Calculated properties

LDA run on Cs2TaOCl5 (I4mm, tetragonal) finished: E_f = -2.31 eV per atom
PBEsol run on NbIr2 (I4/mmm, tetragonal) finished: E_f = -0.16 eV per atom
SevenNet-0 (machine-learned potential) run on SrZnO2 (Cmcm, orthorhombic) finished: E_f = -2.11 eV per atom
MS1 run on Mg2YSi2 (I4/mmm, tetragonal) finished: E_f = -0.33 eV per atom
vdW-DF2 run on CdSn3O4 (Amm2, orthorhombic) finished: E_f = -1.41 eV per atom
LAK run on IrGe2 (I4/mcm, tetragonal) finished: E_f = -0.05 eV per atom
PET-OMAD-S (machine-learned potential) run on ZrPd2Mg (P63/mmc, hexagonal) finished: E_f = -0.67 eV per atom
PET-OMat-S (machine-learned potential) run on HfTaN (P3m1, trigonal) finished: E_f = -1.09 eV per atom
HSE06 run on BaCaPbBi (Pmmm, orthorhombic) finished: E_f = -0.68 eV per atom
r²SCAN+rVV10 run on CoPdSi2 (Pmc21, orthorhombic) finished: E_f = -0.49 eV per atom
MACE-MPA-0 (machine-learned potential) run on La2RuAlO6 (R-3, rhombohedral) finished: E_f = -2.83 eV per atom
mBEEF run on Hf2CSi (P63/mmc, hexagonal) finished: E_f = -0.82 eV per atom
MACE-MPA-0 (machine-learned potential) run on BaSrGa4 (F-43m) finished: E_f = -0.39 eV per atom
vdW-DF-cx run on SiGe5Sb8 (Cc, monoclinic) (remark: doubtful: it includes the strain energy of another functional's geometry) finished: E_f = 0.25 eV per atom
SevenNet-0 (machine-learned potential) run on La4Al3GaO12 (P-1, triclinic) finished: E_f = -3.18 eV per atom
SevenNet-l3i5 (machine-learned potential) run on Ti2MoPt (Fm-3m, cubic) finished: E_f = -0.69 eV per atom
rMS-RPBEl run on Pd2NiSn4 (R-3m, rhombohedral) (remark: doubtful: it includes the strain energy of another functional's geometry) finished: E_f = -0.41 eV per atom
AM05 run on CaCdZn3Se5 (Imm2, orthorhombic) finished: E_f = -0.78 eV per atom
LDA run on Zn3Se2S (Cmc21) (remark: doubtful: it includes the strain energy of another functional's geometry) finished: E_f = -0.73 eV per atom
r2SCAN run on Mg2CdZn2S5 (I-4m2) finished: E_f = -1.22 eV per atom
LDA run on Cs2MoO2S2 (C2/c, monoclinic) (remark: doubtful: it includes the strain energy of another functional's geometry) finished: E_f = -1.73 eV per atom
SevenNet-l3i5+D3(BJ) (machine-learned potential) run on Cd2SiO4 (C2/m) finished: E_f = -1.63 eV per atom
PBEsol run on Ga3Al3Sb4As2 (P3m1, trigonal) finished: E_f = -0.18 eV per atom
HSE06 run on NiAsTe (Pmn21, orthorhombic) finished: E_f = -0.23 eV per atom